crystal	symmetry	system	experiment	method	remark	result
Cd$_3$CaF$_8$	Pm-3m	-	-	PBE	-	mean clamped-ion dielectric constant 2.686; directionally averaged long-wavelength refractive index 1.639; refractive index difference n$_e$ − n$_o$ 0.000
BeAu	P2$_1$3	Ag replacing Au (Ag$_\text{Au}$), 1 out of 16	-	MACE-MPA-0 (machine-learned potential)	-	substitutional energy 0.50 eV
indium aluminum gallium arsenide In4AlGaAs6	Cm	(010) slab, 12.6 Å slab	-	PBEsol	-	ionisation energy 4.87 eV
AgH	P3m1	neutral H vacancy (V$_\text{H}$), 36-atom simulation cell	-	PBEsol	-	calculated largest E$_g$ near the Fermi energy 0.301 eV; calculated energy separation between the highest filled and lowest empty states 0.000 eV
Mg$_2$Si	Fm-3m	(111) surface, 7.3 Å thick film	bulk Mg2Si (antifluorite, Fm-3m): band gap 0.77 eV (0 K, indirect)	HSE06@PBE	-	calculated bandgap energy 1.20 eV
SnCdSeTe	R3m	(11-20) surface, 8.5 Å thick film	-	LDA	-	ionisation energy 4.72 eV
LuNaS$_2$	R-3m	neutral S interstitial (S$_\text{i}$), 28-atom supercell, referenced to the pure elements	-	r2SCAN	doubtful: it includes the strain energy of another functional's geometry	formation energy 1.72 eV
LiIO3	P63	-	band gap 4.0 eV (298 K)	MS2	-	calculated largest E$_g$ near the Fermi energy 3.825 eV; calculated energy separation between the highest filled and lowest empty states 3.825 eV
GaSb	-	(110) slab, ~11 Å thick	-	PBE	-	a 4.392 Å; unit-cell edge length b 6.211 Å; mean distance to the closest neighbouring atom 2.677 Å; thickness d from the bottommost to the topmost atom 9.319 Å
IrRuO$_4$	Cmmm	P replacing O (P$_\text{O}$) (next to 2 Ir and 1 Ru), -1.5% biaxial strain in the (100) plane ({110} in the parent tetragonal cell), 1/16 doping	-	PBEsol	-	substitutional energy 3.05 eV
Ni$_2$LuGe$_2$	I4/mmm	(100) surface, 6.0 Å thick film	-	PBE	-	mean distance to the closest neighbouring atom 2.436 Å; film thickness measured between the outermost atomic centers 4.497 Å; shortest interatomic distance 2.258 Å
Mo$_2$WNbS$_8$	P1	neutral S vacancy (V$_\text{S}$) (site 3 of 8), 24-atom supercell, referenced to the pure elements	-	r2SCAN+D3(BJ)	-	formation energy 3.75 eV